DFT results

At the PBEsol level, AgCuGa<sub>2</sub>Se<sub>2</sub>Te<sub>2</sub> (P1) shows an elastic Debye temperature of 223.3 K. According to HSE06, Al3BAs2P2 (Fmm2) has a calculated band gap of 1.59 eV. At the LDA level, Ti3Ru (Immm) (+1% biaxial strain in the (001) plane) shows a density of states within about 0.2 eV of the Fermi level of 1.157 states/eV per atom and a mean Fermi velocity of 2.574 10⁵ m/s. At the PBEsol level, GePbSi<sub>2</sub>Sn<sub>4</sub> (Cm) ((001) in-plane biaxial strain of -1.5%) shows a lowest optical phonon at the zone centre (negative if imaginary) of 16.33 cm⁻¹. According to PET-OMAD-S (machine-learned potential), NbV (Cmmm) has a volume of 15.3 Å³ per atom. According to PBEsol+DMFT, hexagonal close-packed Ti has a largest lasting moment of a d shell in the paramagnet of 0.138 μB, a largest instantaneous moment of a d shell of 1.679 μB and a mass enhancement of the quasiparticles of 1.212. At the PBEsol level, Cd<sub>2</sub>SeTe<sub>3</sub>Zn<sub>2</sub> (P3m1) shows a volume of 29.5 Å³ per atom. According to HSE06, OZn (P6<sub>3</sub>mc) (remark: without LO-TO splitting) has a top optical phonon of 579 cm⁻¹. At the PBEsol level, As<sub>2</sub>SZr<sub>2</sub> (I4/mmm) shows an energy of formation of -0.79 eV per atom. At the PBEsol+D3 level, AsFMgO<sub>4</sub>Sr (C2/c) shows a calculated smallest direct gap of 4.150 eV. According to PBEsol, Hf<sub>2</sub>InNb (P4/mmm) has a lowest optical phonon at the zone centre (negative if imaginary) of 104.8 cm⁻¹, a resistivity from phonons at 300 K (in the basal plane) of 29.51 μΩ cm, a resistivity from phonons at 300 K (along c) of 90.40 μΩ cm, an electron-phonon coupling constant λ of 0.734 and an electrons' mean free path at 300 K of 2.980 nm. According to PBEsol, HfW<sub>3</sub> (P4/mmm) has a resistivity at 300 K of 7.4 μΩ cm.